a mean-field microkinetic model on RPBE//rev-vdW-DF2 (worse than guessing on published processes) predicts that thermal ALD of Ir on Ir(111) from Ir(hfac)(CO)2, then O2, then NH3 (doses: 10 Pa for 2 s then 100 Pa for 10 s then 100 Pa for 10 s, with 5 s purges, hfac: hexafluoroacetylacetonate) (remark: this model missed its lab check; the model has no sink for the precursor's carbon, so any that stays limits growth; etching; that may be false, as this functional puts deposition too far uphill; etching may be this functional's error) has a net number of Ir atoms deposited per unit area per cycle at 100 °C of -38 atoms/nm², a net number of Ir atoms deposited per unit area per cycle at 300 °C of -4000 atoms/nm² and a net number of Ir atoms deposited per unit area per cycle at 400 °C of -41000 atoms/nm².